With r2SCAN on r2SCAN+rVV10 geometries, we obtain for a surface Zn atom (bonded to 4 O; 1.1 Å below the adsorbate-free surface's top heavy atom) beside intact adsorbed MoF6 on amorphous InGaZnO4 with 6.9 OH per nm² (coverage 0.86 per nm²) (remark: one small patch, and a learned potential made the glass; the surface is metastable, as it has a lower form; at best metastable, as a reacted form is lower; a bond of the surface opens) a ground-state Bader charge of Zn of 1.33 e and a final-state Bader charge of Zn, including the core-hole charge of 1.93 e.

With r2SCAN, we obtain for the O self-interstitial in zincite (ZnO) (in the q = 0 charge state) a Bader charge on a single Zn atom at 2.9 Å from the defect centre of 1.29 e, a q_Bader(O) averaged over 2 atoms 3.0 Å from the defect center of -1.27 e, a Bader charge on a single O atom at 3.1 Å from the defect centre of -1.27 e, a Bader charge on a single Zn atom at 3.2 Å from the defect centre of 1.28 e, a q_Bader(O) averaged over 2 atoms 3.3 Å from the defect center of -1.27 e and a Bader charge on a single O atom at 3.6 Å from the defect centre of -1.27 e.